According to hybrid DFT (HSE06), Ga on La's site in hexagonal La2O3 [P-3m1] has a d_min(Ga–O), q = +3 of 1.84 Å, a magnitude of the Ga displacement from its lattice site for defect charge +3 of 0.54 Å, a d_min(Ga–O), q = +2 of 1.84 Å, a magnitude of the Ga displacement from its lattice site for defect charge +2 of 0.56 Å, a d_min(Ga–O), q = 0 of 1.86 Å and a magnitude of the Ga displacement from its lattice site for defect charge 0 of 0.78 Å.